At the HSE06 level, F on O's site next to interstitial H in ZrSiO4 (I41/amd) shows a binding energy (F<sub>O</sub><sup>1+</sup> + H<sub>i</sub><sup>1+</sup> → (F<sub>O</sub>–H<sub>i</sub>)<sup>2+</sup>, positive means attraction) of -0.23 eV, a binding energy (F<sub>O</sub><sup>1+</sup> + H<sub>i</sub><sup>1-</sup> → (F<sub>O</sub>–H<sub>i</sub>)<sup>0</sup>, positive means attraction) of 1.29 eV and a binding energy (F<sub>O</sub><sup>0</sup> + H<sub>i</sub><sup>1-</sup> → (F<sub>O</sub>–H<sub>i</sub>)<sup>1-</sup>, positive means attraction) of 1.07 eV.
At the r²SCAN+rVV10 with HSE06 band edges level, Ba on Ca's site in Ba2CaTe3 (P-3m1) (in the growth that favours it most) shows a ΔH<sub>f</sub> (E<sub>F</sub> = E<sub>VBM</sub> + E<sub>g</sub>/2) of 0.21 eV.
At the HSE06 level, Cu3 In3 Se8 Si1(110) (P-4) (Cu<sub>2</sub>In<sub>2</sub>Se<sub>4</sub>-terminated, with 2 Se beneath, from the bulk band edges) shows a conduction band minimum below the vacuum level of 4.58 eV.
At the HSE06 level, the N<sub>Te</sub> defect in tetradymite (Bi<sub>2</sub>Te<sub>2</sub>S) (R-3m) shows an E(1-/0) - E<sub>VBM</sub> of 0.00 eV and an E<sub>CBM</sub> - E(1-/0) of 0.78 eV.
At the r2SCAN level, the F<sub>O</sub>–F<sub>O</sub> complex in bixbyite indium(III) oxide (Ia-3) shows a lowest energy found relative to the nearest-neighbour configuration for defects 4.13 Å apart in charge state +2 of 0.12 eV, a lowest energy found relative to the nearest-neighbour configuration for defects 4.33 Å apart in charge state +2 of 0.04 eV, a lowest energy found relative to the nearest-neighbour configuration for defects 4.37 Å apart in charge state +2 of 0.07 eV, a lowest energy found relative to the nearest-neighbour configuration for defects 4.5 Å apart in charge state +2 of -0.03 eV, a lowest energy found relative to the nearest-neighbour configuration for defects 4.54 Å apart in charge state +2 of -0.04 eV and a lowest energy found relative to the nearest-neighbour configuration for defects 4.64 Å apart in charge state +2 of -0.10 eV.
At the r²SCAN+rVV10 with HSE06 band edges level, the P<sub>S</sub> defect in potassium lanthanum sulfide (KLaS<sub>2</sub>) (R-3m) shows a 300 K emission peak width (FWHM) for capture of a CBM electron by the 0 charge state of 0.39 eV.
According to HSE06, a chemically disordered alloy of Sc<sub>0.125</sub>Y<sub>0.875</sub>VO<sub>4</sub> (I4<sub>1</sub>/amd) has a bandgap calculated with spin–orbit coupling (SOC) of 4.44 eV and a calculated band gap bowing parameter of 0.13 eV.
According to HSE06, the H<sub>i</sub>–F<sub>i</sub> complex in IGZO (InGaZnO<sub>4</sub>) (P2/m) (alloy in an ordered configuration) has a total magnetic moment in charge state +1 of 1 Bohr magnetons and a total magnetic moment in charge state 0 of 0 Bohr magnetons.
At the r2SCAN level, Ca3 Ga5(100) (Cmcm) (Ca3 Ga5-terminated, with Ca3 Ga5 beneath) shows a direction-averaged surface stress (tensile positive) of 1.0 N/m.
According to r2SCAN, a chemically disordered alloy of Pt<sub>3</sub>In<sub>0.75</sub>Zn<sub>0.25</sub> (Pm-3m) has a V/N of 15.8 A^3/atom.
According to r²SCAN+rVV10 with HSE06 band edges, V on Cd's site in Cd2TeSe (I-42d) has an unpaired-spin count for q = +1 of 2 and an unpaired-spin count for q = 0 of 3.
According to r²SCAN with HSE06 band edges, the Co<sub>Al</sub> defect in zinc-blende aluminium phosphide (F-43m) has an E(0/1+) - E<sub>VBM</sub> of 0.42 eV, an E<sub>CBM</sub> - E(0/1+) of 1.87 eV, an E(1-/0) - E<sub>VBM</sub> of 0.88 eV and an E<sub>CBM</sub> - E(1-/0) of 1.41 eV.